Relaxed structures from a DFT study of SiH2Cl adsorbed on Si-terminated TaSi2(10-12) precovered with 6.5 I per nm²

They can include metastable forms and reference structures, such as a clean host or a free molecule. Learned potentials proposed many of the starting structures, and made any amorphous part.

A slab (ClH2I10Si61Ta27), relaxed in rev-vdW-DF2 with the first 45 atoms held:
101
Lattice="14.3049 0 0 -4.6427 10.6756 0 0 0 25" pbc="T T F"
Si 10.787 1.638 6
Si 6.519 2.264 6.038
Si -0.298 5.197 6
Si 9.74 5.822 6.038
Si 2.923 8.755 6
Si -1.344 9.381 6.038
Si 13.721 0.529 6.488
Si 2.636 4.087 6.488
Si 5.857 7.646 6.488
Ta 8.317 0.564 6.88
Si 4.068 1.101 6.86
Ta 11.538 4.123 6.88
Si 7.289 4.66 6.86
Ta 0.454 7.681 6.88
Si 10.509 8.218 6.86
Ta 0.257 3.004 7.31
Ta 3.478 6.563 7.31
Ta 6.698 10.121 7.31
Ta 1.67 0.107 7.74
Ta 4.891 3.665 7.74
Ta 8.112 7.224 7.74
Si 9.069 3.049 7.759
Si -2.015 6.607 7.759
Si 1.205 10.166 7.759
Si 12.182 1.921 8.132
Si 1.098 5.48 8.132
Si 4.319 9.038 8.132
Si 6.761 2.045 8.581
Si 2.493 2.671 8.62
Si 9.981 5.604 8.581
Si 5.714 6.229 8.62
Si -1.103 9.162 8.581
Si 8.935 9.788 8.62
Si 9.695 0.936 9.069
Si -1.389 4.494 9.069
Si 1.831 8.053 9.069
Si 0.042 1.508 9.442
Si 3.263 5.067 9.442
Si 6.483 8.625 9.442
Ta 4.291 0.971 9.461
Ta 7.512 4.53 9.461
Ta 10.733 8.088 9.461
Ta 10.536 3.411 9.891
Ta -0.548 6.97 9.891
Ta 2.672 10.528 9.891
Ta 11.952 0.534 10.337
Si 5.042 3.451 10.316
Ta 0.865 4.071 10.275
Si 8.269 7.033 10.323
Ta 4.076 7.639 10.275
Si -2.797 10.561 10.306
Si 8.186 2.303 10.712
Si 11.418 5.895 10.711
Si 0.321 9.421 10.689
Si 12.775 3.096 11.149
Si 1.686 6.63 11.137
Si 9.146 9.571 11.09
Si 5.844 5.999 11.22
Si 4.924 10.24 11.199
Si 2.666 2.45 11.285
Si 5.701 1.395 11.699
Si 8.962 4.883 11.677
Si -2.16 8.434 11.754
Ta 0.274 1.43 11.963
Ta 3.465 4.948 11.989
Ta 6.7 8.539 12.136
Si 2.522 9.015 12.195
Si 10.414 1.868 12.254
Si -0.692 5.473 12.269
Ta 3.335 0.215 12.389
Ta 6.543 3.816 12.371
Ta 9.74 7.388 12.453
Ta 11.2 4.441 12.808
Ta 0.115 8.011 12.843
Ta 7.931 0.879 12.932
Si 1.093 3.831 12.895
Si 4.245 7.328 12.891
Si 12.298 0.458 12.999
Si 7.421 6.252 13.034
Si -3.736 9.845 13.084
Si 4.211 2.718 13.281
Si 8.851 3.211 13.499
Si 0.991 10.39 13.568
Si 13.045 2.805 13.74
Si 1.765 6.144 13.681
Si -2.227 6.784 13.766
Si 4.788 9.545 13.763
H 6.848 8.339 13.993
Si 8.454 8.973 14.058
H 9.158 7.23 14.221
I 6.396 5.154 15.051
I -2.448 10.673 15.088
I 10.079 4.21 15.455
I 0.751 8.914 15.623
I 7.852 1.21 15.751
I 4.295 2.551 15.856
I 1.9 5.51 16.13
Cl 8.449 9.146 16.112
I -0.843 2.376 16.204
I 4.853 8.616 16.162
I -2.297 6.973 16.336

A slab (ClH2I10Si61Ta27), relaxed in rev-vdW-DF2 with the first 45 atoms held:
101
Lattice="14.3049 0 0 -4.6427 10.6756 0 0 0 25" pbc="T T F"
Si 10.787 1.638 6
Si 6.519 2.264 6.038
Si -0.298 5.197 6
Si 9.74 5.822 6.038
Si 2.923 8.755 6
Si -1.344 9.381 6.038
Si 13.721 0.529 6.488
Si 2.636 4.087 6.488
Si 5.857 7.646 6.488
Ta 8.317 0.564 6.88
Si 4.068 1.101 6.86
Ta 11.538 4.123 6.88
Si 7.289 4.66 6.86
Ta 0.454 7.681 6.88
Si 10.509 8.218 6.86
Ta 0.257 3.004 7.31
Ta 3.478 6.563 7.31
Ta 6.698 10.121 7.31
Ta 1.67 0.107 7.74
Ta 4.891 3.665 7.74
Ta 8.112 7.224 7.74
Si 9.069 3.049 7.759
Si -2.015 6.607 7.759
Si 1.205 10.166 7.759
Si 12.182 1.921 8.132
Si 1.098 5.48 8.132
Si 4.319 9.038 8.132
Si 6.761 2.045 8.581
Si 2.493 2.671 8.62
Si 9.981 5.604 8.581
Si 5.714 6.229 8.62
Si -1.103 9.162 8.581
Si 8.935 9.788 8.62
Si 9.695 0.936 9.069
Si -1.389 4.494 9.069
Si 1.831 8.053 9.069
Si 0.042 1.508 9.442
Si 3.263 5.067 9.442
Si 6.483 8.625 9.442
Ta 4.291 0.971 9.461
Ta 7.512 4.53 9.461
Ta 10.733 8.088 9.461
Ta 10.536 3.411 9.891
Ta -0.548 6.97 9.891
Ta 2.672 10.528 9.891
Ta 11.941 0.512 10.259
Si 5.023 3.441 10.329
Si 8.283 7.008 10.317
Ta 4.091 7.637 10.29
Si -2.806 10.562 10.31
Ta 0.87 4.089 10.369
Si 8.166 2.317 10.696
Si 11.346 5.884 10.678
Si 0.306 9.422 10.708
Si 1.722 6.684 11.109
Si 4.919 10.213 11.136
Si 12.813 3.073 11.17
Si 5.911 5.987 11.192
Si 9.11 9.555 11.21
Si 2.634 2.486 11.352
Si 5.654 1.36 11.757
Si 8.875 4.9 11.761
Si -2.183 8.463 11.77
Ta 0.242 1.331 11.989
Ta 3.529 5.009 11.956
Si -0.838 5.449 12.018
Ta 6.683 8.532 11.963
Si 2.543 9.013 12.107
Si 10.42 1.845 12.183
Ta 3.285 0.218 12.429
Ta 6.516 3.794 12.404
Ta 9.739 7.344 12.456
Ta 7.935 0.812 12.819
Ta 11.124 4.37 12.801
Ta 0.138 7.88 12.84
Si 12.2 0.187 12.901
Si 4.404 7.538 12.882
Si 1.242 5.089 13.099
Si 7.379 6.372 13.113
Si -3.737 9.786 13.206
Si 4.154 2.816 13.297
Si 8.815 3.115 13.494
Si -2.289 6.668 13.513
Si 0.941 10.246 13.496
Si 12.757 2.524 13.721
Si 5.186 9.903 13.728
Si 2.388 7.003 14.008
H 3.189 0.52 14.354
Si 1.771 0.165 15.011
I 6.312 5.153 15.042
H 1.172 1.503 15.129
I 0.334 3.973 15.245
I 9.207 7.852 15.262
I 6.865 0.438 15.525
I 10.038 4.127 15.513
I -0.995 7.566 15.486
I 3.872 2.859 15.865
I 12.469 1.212 15.988
I 5.501 9.089 16.124
I 2.637 6.675 16.479
Cl -2.436 10.322 16.993

A slab (ClH2I10Si61Ta27), relaxed in rev-vdW-DF2 with the first 45 atoms held:
101
Lattice="14.3049 0 0 -4.6427 10.6756 0 0 0 25" pbc="T T F"
Si 10.787 1.638 6
Si 6.519 2.264 6.038
Si -0.298 5.197 6
Si 9.74 5.822 6.038
Si 2.923 8.755 6
Si -1.344 9.381 6.038
Si 13.721 0.529 6.488
Si 2.636 4.087 6.488
Si 5.857 7.646 6.488
Ta 8.317 0.564 6.88
Si 4.068 1.101 6.86
Ta 11.538 4.123 6.88
Si 7.289 4.66 6.86
Ta 0.454 7.681 6.88
Si 10.509 8.218 6.86
Ta 0.257 3.004 7.31
Ta 3.478 6.563 7.31
Ta 6.698 10.121 7.31
Ta 1.67 0.107 7.74
Ta 4.891 3.665 7.74
Ta 8.112 7.224 7.74
Si 9.069 3.049 7.759
Si -2.015 6.607 7.759
Si 1.205 10.166 7.759
Si 12.182 1.921 8.132
Si 1.098 5.48 8.132
Si 4.319 9.038 8.132
Si 6.761 2.045 8.581
Si 2.493 2.671 8.62
Si 9.981 5.604 8.581
Si 5.714 6.229 8.62
Si -1.103 9.162 8.581
Si 8.935 9.788 8.62
Si 9.695 0.936 9.069
Si -1.389 4.494 9.069
Si 1.831 8.053 9.069
Si 0.042 1.508 9.442
Si 3.263 5.067 9.442
Si 6.483 8.625 9.442
Ta 4.291 0.971 9.461
Ta 7.512 4.53 9.461
Ta 10.733 8.088 9.461
Ta 10.536 3.411 9.891
Ta -0.548 6.97 9.891
Ta 2.672 10.528 9.891
Ta 11.958 0.528 10.312
Si 5.055 3.45 10.313
Ta 0.862 4.076 10.3
Si 8.264 6.993 10.319
Ta 4.093 7.649 10.286
Si -2.822 10.583 10.336
Si 8.179 2.319 10.705
Si 11.396 5.869 10.677
Si 0.32 9.441 10.684
Si 1.704 6.639 11.124
Si 2.625 2.395 11.183
Si 4.904 10.193 11.152
Si 12.748 3.065 11.273
Si 5.86 5.992 11.286
Si 9.065 9.548 11.267
Si 5.691 1.339 11.745
Si 8.872 4.89 11.744
Si -2.155 8.444 11.708
Ta 6.669 8.473 11.946
Ta 0.267 1.403 11.991
Ta 3.446 4.942 11.989
Si -0.669 5.476 12.081
Si 2.524 8.976 12.142
Si 10.365 2.007 12.186
Ta 6.509 3.777 12.429
Ta 9.762 7.324 12.381
Ta 3.323 0.227 12.477
Ta 7.944 0.801 12.823
Ta 11.149 4.465 12.848
Ta 0.104 7.952 12.792
Si 11.675 0.159 12.91
Si 1.117 3.941 12.942
Si 4.333 7.465 12.914
Si 4.12 2.725 13.108
Si -3.623 9.826 13.051
Si 7.361 6.312 13.278
Si -2.193 6.731 13.496
Si 0.979 10.249 13.504
Si 8.751 3.143 13.568
Si 2.106 6.516 13.73
Si 5.028 9.707 13.857
Si -0.999 3.738 14.095
I 13.308 1.093 14.699
I 5.438 3.579 15.143
I 9.77 8.466 15.072
I 2.782 0.83 15.288
I 9.987 4.258 15.504
I -0.876 7.689 15.503
I 6.902 0.226 15.576
I 6.823 6.652 15.808
I 2.728 6.401 16.203
Si 5.699 9.682 16.177
H 7.167 9.575 16.394
I -0.419 4.024 16.587
Cl 10.013 0.966 16.913
H 4.915 8.808 17.09

A slab (ClH2I10Si61Ta27), relaxed in rev-vdW-DF2 with the first 45 atoms held:
101
Lattice="14.3049 0 0 -4.6427 10.6756 0 0 0 25" pbc="T T F"
Si 10.787 1.638 6
Si 6.519 2.264 6.038
Si -0.298 5.197 6
Si 9.74 5.822 6.038
Si 2.923 8.755 6
Si -1.344 9.381 6.038
Si 13.721 0.529 6.488
Si 2.636 4.087 6.488
Si 5.857 7.646 6.488
Ta 8.317 0.564 6.88
Si 4.068 1.101 6.86
Ta 11.538 4.123 6.88
Si 7.289 4.66 6.86
Ta 0.454 7.681 6.88
Si 10.509 8.218 6.86
Ta 0.257 3.004 7.31
Ta 3.478 6.563 7.31
Ta 6.698 10.121 7.31
Ta 1.67 0.107 7.74
Ta 4.891 3.665 7.74
Ta 8.112 7.224 7.74
Si 9.069 3.049 7.759
Si -2.015 6.607 7.759
Si 1.205 10.166 7.759
Si 12.182 1.921 8.132
Si 1.098 5.48 8.132
Si 4.319 9.038 8.132
Si 6.761 2.045 8.581
Si 2.493 2.671 8.62
Si 9.981 5.604 8.581
Si 5.714 6.229 8.62
Si -1.103 9.162 8.581
Si 8.935 9.788 8.62
Si 9.695 0.936 9.069
Si -1.389 4.494 9.069
Si 1.831 8.053 9.069
Si 0.042 1.508 9.442
Si 3.263 5.067 9.442
Si 6.483 8.625 9.442
Ta 4.291 0.971 9.461
Ta 7.512 4.53 9.461
Ta 10.733 8.088 9.461
Ta 10.536 3.411 9.891
Ta -0.548 6.97 9.891
Ta 2.672 10.528 9.891
Ta 11.942 0.515 10.259
Si 5.05 3.471 10.307
Ta 0.856 4.09 10.325
Si 8.267 6.998 10.324
Ta 4.096 7.644 10.278
Si -2.804 10.553 10.309
Si 8.195 2.322 10.681
Si 11.409 5.883 10.709
Si 0.323 9.431 10.678
Si 2.584 2.39 11.149
Si 12.768 3.104 11.132
Si 4.913 10.185 11.132
Si 1.712 6.623 11.15
Si 9.098 9.547 11.212
Si 5.882 6.037 11.287
Si 5.742 1.307 11.684
Si 8.915 4.913 11.719
Si -2.2 8.453 11.762
Ta 0.214 1.417 11.934
Ta 6.704 8.532 11.992
Ta 3.467 4.982 12.125
Si 10.397 1.871 12.175
Si -0.613 5.428 12.233
Si 2.56 8.988 12.183
Ta 3.328 0.206 12.425
Ta 6.535 3.795 12.377
Ta 9.74 7.363 12.407
Ta 7.964 0.85 12.806
Ta 11.163 4.383 12.834
Ta 0.091 7.975 12.799
Si 12.18 0.31 12.853
Si 4.125 2.608 12.938
Si 4.403 7.559 12.933
Si 1.135 3.709 13.098
Si -3.696 9.952 13.089
Si 7.409 6.299 13.29
Si 8.8 3.182 13.516
Si -2.23 6.691 13.504
Si 0.994 10.281 13.505
Si 12.905 2.595 13.607
Si 5.307 10.099 13.734
Si 2.083 6.61 13.827
I 4.891 4.249 14.736
H 1.384 5.675 14.998
I 9.605 8.715 15.049
I 2.897 0.895 15.217
Si 0.663 4.279 15.417
I 6.835 0.653 15.505
I 10.135 4.004 15.548
I -0.972 7.787 15.503
H -0.58 4.939 15.898
I 7.145 6.439 15.902
I 3.251 7.535 16.007
I -0.784 1.946 16.109
I 5.917 10.213 16.215
Cl 1.993 4.046 17.021

A slab (ClH2I10Si61Ta27), relaxed in rev-vdW-DF2 with the first 45 atoms held:
101
Lattice="14.3049 0 0 -4.6427 10.6756 0 0 0 25" pbc="T T F"
Si 10.787 1.638 6
Si 6.519 2.264 6.038
Si -0.298 5.197 6
Si 9.74 5.822 6.038
Si 2.923 8.755 6
Si -1.344 9.381 6.038
Si 13.721 0.529 6.488
Si 2.636 4.087 6.488
Si 5.857 7.646 6.488
Ta 8.317 0.564 6.88
Si 4.068 1.101 6.86
Ta 11.538 4.123 6.88
Si 7.289 4.66 6.86
Ta 0.454 7.681 6.88
Si 10.509 8.218 6.86
Ta 0.257 3.004 7.31
Ta 3.478 6.563 7.31
Ta 6.698 10.121 7.31
Ta 1.67 0.107 7.74
Ta 4.891 3.665 7.74
Ta 8.112 7.224 7.74
Si 9.069 3.049 7.759
Si -2.015 6.607 7.759
Si 1.205 10.166 7.759
Si 12.182 1.921 8.132
Si 1.098 5.48 8.132
Si 4.319 9.038 8.132
Si 6.761 2.045 8.581
Si 2.493 2.671 8.62
Si 9.981 5.604 8.581
Si 5.714 6.229 8.62
Si -1.103 9.162 8.581
Si 8.935 9.788 8.62
Si 9.695 0.936 9.069
Si -1.389 4.494 9.069
Si 1.831 8.053 9.069
Si 0.042 1.508 9.442
Si 3.263 5.067 9.442
Si 6.483 8.625 9.442
Ta 4.291 0.971 9.461
Ta 7.512 4.53 9.461
Ta 10.733 8.088 9.461
Ta 10.536 3.411 9.891
Ta -0.548 6.97 9.891
Ta 2.672 10.528 9.891
Ta 11.953 0.519 10.281
Si 5.067 3.451 10.325
Ta 0.865 4.078 10.266
Si 8.264 7.013 10.316
Ta 4.075 7.633 10.277
Si -2.819 10.563 10.32
Si 8.184 2.318 10.696
Si 11.392 5.879 10.687
Si 0.32 9.436 10.702
Si 12.776 3.06 11.131
Si 1.693 6.658 11.144
Si 4.92 10.186 11.141
Si 2.66 2.438 11.22
Si 5.892 5.999 11.196
Si 9.109 9.577 11.269
Si -2.187 8.475 11.745
Si 5.663 1.35 11.776
Si 8.879 4.916 11.759
Ta 0.26 1.414 11.989
Ta 3.459 4.987 11.959
Ta 6.706 8.536 11.995
Si 10.427 1.861 12.189
Si -0.69 5.423 12.169
Si 2.592 8.972 12.201
Ta 3.296 0.241 12.405
Ta 9.744 7.347 12.414
Ta 6.516 3.791 12.48
Ta 7.948 0.826 12.804
Ta 11.172 4.397 12.788
Ta 0.081 7.936 12.824
Si 1.105 3.908 12.866
Si 12.286 0.323 12.955
Si 4.422 7.307 12.966
Si 4.152 2.826 13.121
Si 7.323 6.265 13.191
Si -3.729 9.878 13.292
Si 8.841 3.137 13.498
Si -2.272 6.717 13.506
Si 0.986 10.231 13.493
Si -1.115 3.004 13.729
Si 1.853 6.198 13.706
Si 5.212 9.969 13.788
H 9.565 7.604 14.363
I 3.11 1.56 15.044
Si 8.11 7.387 14.996
H 7.581 8.767 15.041
I 6.019 4.205 15.292
I 6.897 0.519 15.517
I 10.055 4.177 15.461
I -1.004 7.601 15.531
I 4.497 8.094 15.626
I 11.138 0.524 15.82
I -4.048 9.981 15.843
I 2.253 5.469 16.134
I -0.59 3.057 16.222
Cl 8.406 6.875 17.002

A slab (I10Si60Ta27), relaxed in rev-vdW-DF2 with the first 45 atoms held:
97
Lattice="14.3049 0 0 -4.6427 10.6756 0 0 0 25" pbc="T T F"
Si 10.787 1.638 6
Si 6.519 2.264 6.038
Si -0.298 5.197 6
Si 9.74 5.822 6.038
Si 2.923 8.755 6
Si -1.344 9.381 6.038
Si 13.721 0.529 6.488
Si 2.636 4.087 6.488
Si 5.857 7.646 6.488
Ta 8.317 0.564 6.88
Si 4.068 1.101 6.86
Ta 11.538 4.123 6.88
Si 7.289 4.66 6.86
Ta 0.454 7.681 6.88
Si 10.509 8.218 6.86
Ta 0.257 3.004 7.31
Ta 3.478 6.563 7.31
Ta 6.698 10.121 7.31
Ta 1.67 0.107 7.74
Ta 4.891 3.665 7.74
Ta 8.112 7.224 7.74
Si 9.069 3.049 7.759
Si -2.015 6.607 7.759
Si 1.205 10.166 7.759
Si 12.182 1.921 8.132
Si 1.098 5.48 8.132
Si 4.319 9.038 8.132
Si 6.761 2.045 8.581
Si 2.493 2.671 8.62
Si 9.981 5.604 8.581
Si 5.714 6.229 8.62
Si -1.103 9.162 8.581
Si 8.935 9.788 8.62
Si 9.695 0.936 9.069
Si -1.389 4.494 9.069
Si 1.831 8.053 9.069
Si 0.042 1.508 9.442
Si 3.263 5.067 9.442
Si 6.483 8.625 9.442
Ta 4.291 0.971 9.461
Ta 7.512 4.53 9.461
Ta 10.733 8.088 9.461
Ta 10.536 3.411 9.891
Ta -0.548 6.97 9.891
Ta 2.672 10.528 9.891
Ta 11.958 0.533 10.268
Si 5.056 3.444 10.32
Ta 0.866 4.079 10.266
Si 8.264 7.009 10.325
Ta 4.084 7.642 10.287
Si -2.81 10.565 10.321
Si 8.184 2.327 10.69
Si 11.402 5.883 10.692
Si 0.329 9.441 10.709
Si 12.774 3.075 11.134
Si 1.7 6.659 11.147
Si 2.663 2.439 11.231
Si 5.895 5.997 11.214
Si 9.087 9.551 11.237
Si 4.916 10.213 11.154
Si 5.679 1.351 11.756
Si 8.904 4.919 11.75
Si -2.167 8.465 11.753
Ta 0.245 1.419 11.981
Ta 3.467 4.987 11.965
Ta 6.673 8.553 11.999
Si 10.438 1.856 12.192
Si -0.66 5.426 12.158
Si 2.595 8.999 12.192
Ta 3.317 0.242 12.42
Ta 6.55 3.796 12.412
Ta 9.765 7.355 12.416
Ta 7.956 0.861 12.81
Ta 11.188 4.403 12.812
Ta 0.104 7.942 12.836
Si 12.26 0.341 12.919
Si 1.109 3.887 12.87
Si 4.404 7.332 12.969
Si 4.176 2.812 13.117
Si 7.369 6.369 13.134
Si -3.695 9.908 13.117
Si 8.879 3.156 13.495
Si -2.215 6.697 13.504
Si 1.005 10.252 13.507
Si -1.121 2.951 13.732
Si 1.847 6.163 13.705
Si 5.231 10.01 13.825
I 3.116 1.517 15.088
I 6.393 4.978 15.125
I 9.61 8.605 15.125
I 6.858 0.701 15.515
I 10.128 4.158 15.519
I -0.957 7.611 15.561
I 4.234 8.192 15.584
I 11.168 0.354 15.905
I 2.289 5.356 16.121
I -0.494 2.776 16.2
